Simulation summary

compound, space group, method, result, observed
Ni₃B, P2₁/m, DFT-r2SCAN, formation energy -0.15 eV per atom, "Ni3B (orthorhombic, Pnma): formation enthalpy = -0.23 eV/atom (298 K)"
CuYP₂, P4/nmm, DFT-r2SCAN, EFG V_zz (Y) 1.18 ×10²¹ V/m²; quadrupole asymmetry parameter for yttrium 0.00; EFG V_zz (Cu) 0.97 ×10²¹ V/m²; quadrupole asymmetry parameter for copper 0.00; size of the Cu NMR quadrupolar coupling C_Q 5.15 MHz; Cu NQR frequency ν_NQR (highest line) 2.57 MHz, -
In₄RuY, Pmma, DFT-r2SCAN, Re(ε) at 633 nm -0.36; imaginary part of the dielectric function at 633 nm 26, -
W3MoSe4S4, P3m1, r2SCAN+rVV10 shifted to the HSE06 gap, "calculated E_onset − E_g 0.99 eV; E_onset (direct absorption, α = 10/μm) 2.19 eV; direct optical absorption coefficient α at λ = 589 nm 6.5 per μm; limiting efficiency of a 0.5-micrometre-thick solar cell based on the direct absorption spectrum 10.0 %", -
AgCdCl4, P21/c, DFT-HSE06, maximum absolute site-projected moment within Ag spheres 0.42 μ_B; maximum absolute site-projected moment within Cl spheres 0.13 μ_B, -
BaPb₂C₂O₆F₂, R3̄m, r2SCAN+rVV10, Bader volume averaged over Ba sites 23.2 Å3; Bader volume averaged over Pb sites 20.0 Å3; Bader volume averaged over C sites 2.9 Å3; Bader volume averaged over O sites 13.1 Å3; Bader volume averaged over F sites 14.8 Å3, -
RhMgB, P6₂22, DFT-r2SCAN, resistivity–mean free path product along the worst axis 60.5 ×10⁻¹⁶ Ω m², -
TcRbO₃, P1̄, DFT-r2SCAN, formation energy -1.78 eV per atom, -